Ti4Rh2Pt2Cu3AgAl4 (I-42m, no. 121) / r2SCAN / volume: 14.4 Å^3/atom
ScMnRuSi2 (I-4m2) / MS1 / magnetic moment: 0.56 Bohr magnetons per atom
YCuZn (P-62m, no. 189) / PBEsol / volume: 18.0 Å^3/atom
Ag3Pt4 (I4/mmm, no. 139) / PBEsol / density of states N(E) averaged over approximately E_F ± 0.4 eV: 0.890 states/eV per atom
In3Bi2SbS6 (Cm, no. 8) / r2SCAN+rVV10+SOC / effective mass of electrons: 0.26 m_e
η-carbide-type Ti3Cu3O, C_O center, 1 in 4 / optPBE-vdW / density of states N(E) averaged over approximately E_F ± 0.4 eV: 0.907 states/eV per atom
Cd2HgZn2S5 (Cm, no. 8), neutral V_Cd center (site 2 of 2), 30-atom cell, from the pure elements / HSE06 (remark: doubtful: it includes the strain energy of another functional's geometry) / formation enthalpy: 5.03 eV
EuCuSb (P6_3/mmc, no. 194) / PBEsol+SOC / density of states N(E) averaged over approximately E_F ± 0.4 eV: 1.918 states/eV per atom / largest local spin magnetic moment μ_spin: 6.521 μB / maximum absolute m_orb over all atomic sites: 0.369 μB
(001)-oriented Ca4PdIn surface (C2/c, no. 15), 11.2 Å film / r2SCAN / average nearest-neighbor distance: 2.979 Å / film thickness measured between the outermost atomic centers: 10.60 Å / shortest interatomic contact: 2.793 Å
kononovite (NaMgSO4F), neutral Mg_S center, 32-atom cell / r2SCAN+D3(BJ) / total spin moment per cell: 2 μB / largest local spin magnetic moment μ_spin: 0.640 μB
CsKIn2Pb2 (P4mm, no. 99), Ca_K center, 1 in 4 / PET-OMAD-S (machine-learned potential) / substitution energy: -0.45 eV
Cd4HgS4Te (Imm2), (100) surface, 4.2 Å film / r2SCAN+rVV10 / electron affinity: 3.96 eV